Calculated properties

K3TlF4 (Pm-3m) | r²SCAN | formation energy -2.6 eV/atom
monoclinic Mg3B16 (No. 6) | r²SCAN | formation energy 0.0 eV/atom
YCuSe2 (P3m1) | HSE | calculated band gap 2.1 eV
hexagonal YNiSi (No. 187) | GGA-PBEsol | volume 17 Å³/atom
orthorhombic Ag2In3Pb (No. 42) | r²SCAN | density 9.05 g/cm³ | energy above competing phases 43 meV/atom | cohesive energy 2.63 eV/atom | states at Fermi level 0.35 per eV per atom
hexagonal Zr2CTe (No. 194) | r²SCAN | magnetic moment 0.0 μB/atom
tetragonal Ca2YbGa2H2 (No. 139) | GGA-PBE | magnetic moment 0.0 μB/atom
rhombohedral ErBO3 (No. 167) | r²SCAN | density 6.53 g/cm³ | energy above competing phases 23 meV/atom
orthorhombic Na3AgS2 (No. 72) | DD-r2SCANH with spin-orbit coupling | excess of the least direct gap over the band gap by DD-r2SCANH 0.30 eV
Na2GeAs2 (Ibam) | HSE | calculated band gap 1.0 eV
tetragonal CsBH4 (No. 129) | r²SCAN | magnetic moment 0.0 μB/atom
tetragonal Ba2NbO2F3 (No. 119), wavelength: 633, thickness: 10 | r2SCAN+rVV10, for the best-conducting or the mean polarisation | energy of the lowest plasmon for the best-conducting or the mean polarisation 0.85 eV | photon energy at which transitions between bands give an ε2 of 1 for the best-conducting or the mean polarisation 0.81 eV
tetragonal BaNi2Sb2 (No. 139) | r2SCAN+rVV10 | magnetic moment 0.0 μB/atom
trigonal Co8S9Cl60 (No. 143) | r²SCAN | volume 30 Å³/atom
NaMn2AuAs2 (I4mm) | r2SCAN+rVV10 | formation energy -0.4 eV/atom
cubic ThPo (No. 221) | r2SCAN+rVV10 | volume 30 Å³/atom